Computed values

We ran r²SCAN on Cu$_{2}$In$_{2}$SeS$_{3}$ [C2, monoclinic] and found that its density-of-states mass of conduction electrons is 0.077 m₀, its effective conduction band density of states (300 K) is 5.4e+17 cm⁻³, its splitting between the lowest and second-lowest conduction bands is 1.81 eV, its effective mass (holes) is 0.91 m₀, its hole DOS mass m$_{dh}$ is 1.4 m₀ and its effective density of states in the valence band at 300 K is 4e+19 cm⁻³.

When Ta$_{2}$W$_{2}$O$_{11}$ [R$\bar{3}$m, rhombohedral] is calculated with r2SCAN+rVV10, the principal component of the electric field gradient at the tantalum site is 4.00 ×10²¹ V/m², the η$_{Q}$(Ta) is 0.00, the absolute value of eQV_zz/h at the tantalum nucleus is 307 MHz, the frequency of the uppermost Ta NQR line is 65.7 MHz, the principal component of the electric field gradient at the tungsten site is -4.57 ×10²¹ V/m² and the η$_{Q}$(W) is 0.00.

When YOsGeSi [P21/m] is calculated with r²SCAN, the mean atomic volume is 19 Å^3/atom.

When Ag$_{4}$Al$_{7}$ [P1, triclinic] is calculated with r²SCAN, the elastic modulus c$_{45}$ is 10.5 GPa, the elastic modulus c$_{46}$ is 11.1 GPa and the elastic modulus c$_{56}$ is -1.0 GPa.

When V$_{2}$Rh$_{3}$Pt$_{3}$ [Pm, monoclinic] is calculated with r²SCAN, the average QTAIM charge of V is 1.37 e, the average QTAIM charge of Rh is -0.25 e and the average QTAIM charge of Pt is -0.66 e.

When NH$_{4}$KI$_{2}$ [I4$_{1}$/amd, tetragonal] is calculated with r²SCAN, the mean atomic volume is 23 Å^3/atom.

When La3Pd2PtSn3 [P-62m] is calculated with r²SCAN, the N(E$_{F}$) is 0.23 per eV per atom.

We ran r2SCAN+U on YCu$_{3}$Pt$_{4}$O$_{12}$ [Im$\bar{3}$, cubic] and found that its Drude plasma frequency is 1.99 eV, its Fermi velocity v$_{F}$ (rms) is 2.41 ×10⁵ m/s, its interconnect figure of merit ρλ is 31.4 ×10⁻¹⁶ Ω m² and its current spin polarisation P is -80 %.

We ran r2SCAN+rVV10 on Rb2SeBr4Cl2 [I4/mmm] and found that its conduction-band effective mass is 0.42 m₀.

When CoTaTe2 [P3m1] is calculated with r2SCAN+rVV10 shifted to the HSE06 gap, the calculated onset energy in excess of the band gap E$_{g}$ is 0.29 eV, the direct optical absorption onset E$_{onset}$ at 10 μm⁻¹ is 1.13 eV, the α at 589 nm (direct transitions only) is 25 per μm and the ideal solar cell efficiency for a 0.5 μm thick absorber with direct absorption only is 22.1 %.

When NbHSe$_{2}$ [R3m, rhombohedral] is calculated with HSE, the calculated bandgap energy is 2.0 eV.

When CdSeO$_{4}$·H$_{2}$O [P2$_{1}$/c, monoclinic] is calculated with r²SCAN, the E_above_hull is 0.0 meV atom⁻¹, the E$_{coh}$ is 3.52 eV atom⁻¹ and the ρ is 4.35 g/cm3.